crystal; space group; method; remark; enthalpy of mixing ΔH_mix from the R-3 end members Li2ReCl6 and Li2ReBr6 [meV/atom]
Li2ReBr2Cl4; #2; HSE; "not the ground state; doubtful: it includes the strain energy of another functional's geometry"; 1.065